DFT results

According to r²SCAN, VNi6Ge6 in P6/mmm (on the lattice of HfNi6Ge6) has a density of states within about 0.4 eV of the Fermi energy of 0.484 states/eV per atom, a DOS spin polarization near E_F of -7.32 %, a shear modulus (VRH average) of 69.47 GPa, a polycrystalline Young's modulus (Hill) of 179.3 GPa, an elastic modulus C11 of 211.7 GPa and an elastic modulus C12 of 91.41 GPa.
At the DFT-LDA level, the Ta-Cr-Mo compound TaCr2Mo8 in C2/m, No. 12 shows a density of states within about 0.4 eV of the Fermi energy of 0.684 states/eV per atom.
At the HSE level, Hg6ZnCd5Se4Te8 in Fmm2, No. 42 (shear strain of +3.6% between the [100] and [010] directions) shows a computed band gap of 0.47 eV.
Experimentally, SrO (rock salt, Fm-3m) has a Poisson's ratio of 0.212 (single crystal, 300 K, Hill average from single-crystal constants, ultrasonic pulse) and a longitudinal speed of sound of 5.77 km/s (polycrystal). According to HSE, SrO (strontium oxide) in P63/mmc, No. 194 (remark: doubtful) has a Hill-averaged Poisson ratio of 0.336 and a polycrystalline longitudinal elastic wave velocity v_l of 5.137 km/s.
At the SevenNet-l3i5 (machine-learned potential) level, the Sc-Pt-Bi compound ScPt6Bi in P4/mmm, No. 123 shows a K_0 of 182 GPa.
According to optPBE-vdW, ZrFeCoGa in F-43m has a lowest zone-center optical phonon frequency (negative if imaginary) of 195.0 cm^-1.
According to mBJ, Ag3AsSe3 in R3c, No. 161 (-1.5% biaxial strain parallel to (0001)) has a directional harmonic mean hole mass ⟨1/m_h*⟩⁻¹ of 0.460 m_e.
At the GGA-PBEsol level, IrPd2Ge4 (iridium palladium germanide) in P-1, No. 2 (uniaxial [001] strain of -1%) (remark: doubtful: it relaxed to a cell whose proportions differ from the given one's by over 8%) shows an atomic volume of 16.2 A^3/atom.
According to r²SCAN, Ba2MgSeO6 in Fm-3m, No. 225 (+1.2% biaxial strain parallel to (001)) has a computed direct band gap of 1.353 eV.
At the SevenNet-0 (machine-learned potential) level, Sr2HfPbO6 in R3 shows a lowest zone-center optical phonon frequency (negative if imaginary) of 61.66 cm^-1.
At the GGA-PBEsol level, Cd3PbSe2Te2 in Fmm2, No. 42 shows an electron effective mass of 0.27 m_e.
At the r²SCAN level, Co3NiAl2 in Cm shows a minimum distance from Ni to its nearest neighbors of 2.460 Å and a longest Ni–neighbour distance in the first coordination sphere of 2.668 Å.
At the r²SCAN level, ZrRuSi (zirconium ruthenium silicide) in Pnma, No. 62 (uniaxial [001] strain of +2.4%) shows a density of states within about 0.4 eV of the Fermi energy of 0.464 states/eV per atom, an energy relative to the unstrained structure of 4.099 meV atom⁻¹ and a uniaxial stress (+ tensile, − compressive) of 3.463 GPa.
At the GGA-PBEsol level, GaAlPAs in Pmm2, No. 25 (at 6 gigapascals) shows a lowest zone-center optical phonon frequency (negative if imaginary) of 79.27 cm^-1.
At the GGA-PBEsol level, HfAuF6 (hafnium gold fluoride) in R-3, No. 148 (remark: doubtful: it relaxed to a cell whose proportions differ from the given one's by over 8%) shows a formation energy of -2.49 eV/atom.
According to PET-OMAD-S (machine-learned potential), the Ca-Zn-Ga compound CaZn2Ga in R-3m, No. 166 has a formation energy of -0.24 eV/atom.